Simulation summary

Q: What does PBEsol give for Fe substituting for Co (next to 8 Co, 3 Ge and 2 Si) in Co4SiGe (Pmc21) (6.25% Fe)?
A: The unit cell dimension a is 3.717 Å, the b is 7.071 Å, the unit-cell parameter c is 4.887 Å, the ⟨d⟩ from the doped site to its 13 NNs is 2.524 Å and the relative change in volume per atom is 0.336 %.

Task: estimate the r2SCAN result for monoclinic In2GaAl3Sb6 (indium gallium aluminum antimonide) (Cm, monoclinic).
Answer: unit cell dimension a 14.75 Å, b 4.453 Å, unit-cell parameter c 12.60 Å and conventional-cell β 115.2 °

Q: What does PBEsol give for triclinic InAlGa10P10As2 (P1, triclinic)?
A: The unit cell dimension a is 7.765 Å, the b is 7.873 Å and the unit-cell parameter c is 10.28 Å.

Q: What does PBEsol give for rhombohedral MgS2 (magnesium sulfide) (R-3m, rhombohedral)?
A: The unit cell dimension a is 3.933 Å, the unit-cell parameter c is 13.62 Å, the density is 2.414 g cm⁻³, the average nearest-neighbour interatomic distance is 2.257 Å and the shortest interatomic distance is 2.096 Å.